HSE06 predicts that a ruthenium-for-cobalt substitution (site 1 of 3) in B4 Co5 Hf2 (#69) (1 out of 15) has a substitution energy of -0.18 eV.
LDA gives Bi substituting for Se in PbB2Se4 (I422) (1 in 16) (remark: doubtful: it includes the strain energy of another functional's geometry) a substitution energy of 2.54 eV.